| Compound | Symmetry | Method | Remark | Result |
|---|---|---|---|---|
| trigonal erbium trihydride | - | HSE | 4f levels left out | calculated minimum direct band gap 0.15 eV |
| C6H10GdN3O11P2 | C2/c | HSE | - | calculated minimum direct band gap 4.94 eV |
| NiUCl6 | C2/m | HSE | - | calculated minimum direct band gap 3.06 eV |
| IrP3O9 | Cc | r²SCAN | - | calculated minimum direct band gap 2.85 eV; calculated band gap including spin-orbit coupling 2.68 eV |